Calculated properties

At the r2SCAN meta-GGA level, La₄O in No. 215 (no spin) shows a mass density of 5.38 g/cm³, an E_coh of 4.83 eV atom⁻¹ and a density of states at the Fermi level of 1.643 per eV per atom.
At the r2SCAN meta-GGA level, the (11-1) surface of Mg15WSi16O48 in Cm shows a γ_surf of 1.00 J/m².
At the r2SCAN meta-GGA level, the (110) face of Pd₅InAl₂ in No. 65 shows a γ_surf of 1.35 J/m².
According to r²SCAN+rVV10, GaSbO4 in Cmmm has a calculated band gap of 1.89 eV.
At the r2SCAN meta-GGA level, Fe₄Ni in No. 87 shows a mass density of 8.07 g/cm³, an energy above the lowest-energy combination of other phases of 11 meV per atom, an E_coh of 4.71 eV atom⁻¹ and a density of states at the Fermi level of 0.62 per eV per atom.
According to r²SCAN+rVV10, EuNi₄As₂ in No. 136 has a largest local moment of 6.60 μB, a magnetisation μ_0M of 0.00 T, a magnitude of the spin polarisation P at the Fermi energy of 0.00 % and an energy by which FM order is favored over the best competing order of -16 meV per magnetic atom.
According to HSE06 hybrid DFT, chalcopyrite MgSiSb₂ has a calculated band gap of 1.48 eV.
At the r2SCAN meta-GGA level, the (113) face of MgBe₇Cd₈Sn₁₆P₃₂ in No. 81 (remark: may be polar) shows a γ_surf of 0.88 J/m².
According to GGA-PBEsol, the (100) face of ScZr₂Sb in No. 131 has a γ_surf of 1.51 J/m².
According to r2SCAN meta-GGA, Pm₃Ag₂ in No. 123 has an adsorption energy E_ads of H at the r2SCAN level of -0.869 eV, a CO adsorption energy (r2SCAN) of -3.49 eV and a r2SCAN adsorption energy of H relative to that of CO of 2.62 eV.
According to r²SCAN+rVV10, PbMgCdO₄ in No. 91 has a cell volume per atom of 13.3 A^3/atom.
According to r2SCAN meta-GGA, Mn₂Fe₃Ga₃ in No. 8 has a bulk modulus K of 119 GPa.